Compound & Space group & System & Functional & K0 [GPa] \\
\hline
orthorhombic PtCo5Al6 & Cmmm, #65 & - & SevenNet-l3i5 (machine-learned potential) & 187 \\
orthorhombic Nb3Ga4 & Immm, #71 & - & PBEsol & 158 \\
tetragonal SrRh4P3 & P4/mmm, #123 & - & MACE-MPA-0 (machine-learned potential) & 89 \\
tetragonal V2Ir & I4/mmm, #139 & - & r2SCAN & 262 \\
trigonal Pt2PdNi3 & P3m1, #156 & - & EAM (force field) & 179 \\
Fe2RhCo2NiGa2 & P-4m2 & - & SevenNet-l3i5 (machine-learned potential) & 190 \\
orthorhombic Cd4ZnS4Te & Imm2, #44 & - & PBEsol & 59 \\
tetragonal AuGaS2 & P4_2/m, #84 & - & PET-OMat-S (machine-learned potential) & 7 \\
Ti2IrSi2 & P4/mbm & - & HSE06 & 204 \\
TaNb2 & Cmmm & - & SevenNet-l3i5 (machine-learned potential) & 182 \\
hexagonal TiPdAl & P6_3/mmc, #194 & - & HSE06 & 149 \\
rhombohedral Cu3TaS3Te & R3m, #160 & - & r2SCAN & 42 \\
SrInVF6 & P312 & - & SevenNet-l3i5 (machine-learned potential) & 23 \\
hexagonal Ca2Zn2GeSn & P-6m2, #187 & - & HSE06 & 48 \\
rhombohedral Sc2SbTe & R-3m, #166 & - & r2SCAN & 67 \\
In2BiAs & P-4m2 & - & r2SCAN & 45 \\
tetragonal SrPd2Si2 & P4/nmm, #129 & - & PBEsol & 108 \\
tetragonal Ba5Bi2OSe & P4/mmm, #123 & on the lattice of Ba5Bi2OTe & SevenNet-0+D3(BJ) (machine-learned potential) & 28 \\
hexagonal HfZrAl & P6_3/mmc, #194 & - & HSE06 & 113 \\
WPt6Ti5 & Cmmm & - & PET-OMat-S (machine-learned potential) & 199 \\
monoclinic Ta5Ru & C2/m, #12 & - & MACE-MPA-0 (machine-learned potential) & 253 \\
Ba2TiO3H & Immm & - & r2SCAN & 95 \\
monoclinic Cu2ZnSiTe3S & Pc, #7 & - & PET-MAD-S 1.6+D3(BJ) (machine-learned potential) & 62 \\
In4BP5 & R3m & - & PET-OMAD-S (machine-learned potential) & 71 \\
ZnAl2B6 & P6/mmm & on the lattice of MgAl2B6 & PBEsol & 183 \\
tetragonal La5CSe4 & I4, #79 & - & r2SCAN & 71 \\
trigonal BAl3P3As & P3m1, #156 & - & GFN1-xTB (tight binding) & 84 \\
tetragonal Rh2CuAl3 & P4/mmm, #123 & - & PBEsol & 180 \\
Hf2MnIn & P4/mmm & - & r2SCAN & 134 \\
orthorhombic TaW2BC & Pmc2_1, #26 & - & PBEsol & 324 \\
Ru7Pt & P-6m2 & - & MACE-MPA-0 (machine-learned potential) & 330 \\
Nb3V5Pt & Imm2 & - & PET-OMat-S (machine-learned potential) & 185 \\